Task: estimate the r²SCAN result for Sc3Pd4Al2 (P-3m1).
Answer: real part of the dielectric function at 633 nm -3.7 and ε_2 at 633 nm 11

Task: estimate the r²SCAN result for Cu1 In1 Mg2 S4 (I-42m, No. 121).
Answer: modulus of elasticity in shear 23.2 GPa, Young's modulus of elasticity 62.2 GPa, lateral contraction ratio ν 0.34, density 3.36 g/cc, bulk modulus 65.5 GPa and universal elastic anisotropy index 1.2

Q: What does r²SCAN give for CrNi5Zn4 (P4/mmm)?
A: The per-atom electron population of the occupied Cr(3d) states is 5.1, the occupied Cr 3d band center relative to the Fermi level is -2.14 eV, the per-atom electron population of the occupied Ni(3d) states is 9.0, the occupied Ni 3d band center relative to the Fermi level is -1.80 eV, the per-atom electron population of the occupied Zn(3d) states is 10 and the occupied Zn 3d band center relative to the Fermi level is -7.43 eV.

Q: What does r²SCAN+SOC give for C₉H₉Cl₂N₃O₃S (P-1, No. 2)?
A: The VB spin splitting is 0.00 meV, the k-linear spin-splitting coefficient of the valence band is 0.00 eV Å, the spin splitting of the conduction band is 0.00 meV and the CB spin-splitting coefficient α is 0.00 eV Å.